Computed values

r2SCAN+rVV10 predicts that a randomly mixed alloy of ZnCdTe (Zn fraction 0.9) [P6_3mc] has an average first-neighbour Zn–Te interatomic distance of 2.64 angstrom and an average first-neighbour Cd–Te interatomic distance of 2.79 angstrom. r2SCAN+U predicts that a random alloy of Ni0.75Mg0.25WO4 [P2/c] has an average first-neighbour Ni–O interatomic distance of 2.07 angstrom and an average first-neighbour Mg–O interatomic distance of 2.08 angstrom. r2SCAN predicts that a randomly mixed alloy of La2Sn0.7Zr1.3O7 [Fd-3m] has an average first-neighbour Sn–O interatomic distance of 2.08 angstrom and an average first-neighbour Zr–O interatomic distance of 2.11 angstrom. r2SCAN predicts that a randomly mixed alloy of Hf0.733Ta0.267C [Fm-3m] has an average first-neighbour Hf–C interatomic distance of 2.30 angstrom and an average first-neighbour Ta–C interatomic distance of 2.26 angstrom. r2SCAN+rVV10 gives a randomly mixed alloy of CdSn0.1Si0.9As2 [I-42d] an average first-neighbour Sn–As interatomic distance of 2.58 angstrom and an average first-neighbour Si–As interatomic distance of 2.36 angstrom. r2SCAN gives a random alloy of Zn0.943Pb0.057Se [F-43m] an average first-neighbour Zn–Se interatomic distance of 2.46 angstrom and an average first-neighbour Pb–Se interatomic distance of 2.87 angstrom. r2SCAN gives a random alloy of FeCo0.5Si0.5 [Pm-3m] an average first-neighbour Fe–Co interatomic distance of 2.45 angstrom and an average first-neighbour Fe–Si interatomic distance of 2.42 angstrom. r2SCAN+U gives a randomly mixed alloy of Ni0.75Fe0.25Ta2O6 [P4_2/mnm] an average first-neighbour Ni–O interatomic distance of 2.09 angstrom and an average first-neighbour Fe–O interatomic distance of 2.13 angstrom. r2SCAN+rVV10 predicts that a randomly mixed alloy of W(S0.7435O0.2565)2 [R3m] has an average first-neighbour W–S interatomic distance of 2.40 angstrom and an average first-neighbour W–O interatomic distance of 2.06 angstrom. r2SCAN gives a randomly mixed alloy of Ta0.25Cr0.75 [Im-3m] an average Ta–Ta nearest-neighbor distance of 2.73 angstrom, an average first-neighbour Ta–Cr interatomic distance of 2.67 angstrom and an average Cr–Cr nearest-neighbor distance of 2.62 angstrom. r2SCAN gives a randomly mixed alloy of (Cu0.625Au0.375)2O [Pn-3m] an average first-neighbour Cu–O interatomic distance of 1.85 angstrom and an average first-neighbour Au–O interatomic distance of 2.05 angstrom. r2SCAN predicts that a randomly mixed alloy of CaRu0.5Rh0.5O3 [Pnma] has an average first-neighbour Ru–O interatomic distance of 1.97 angstrom and an average first-neighbour Rh–O interatomic distance of 2.03 angstrom.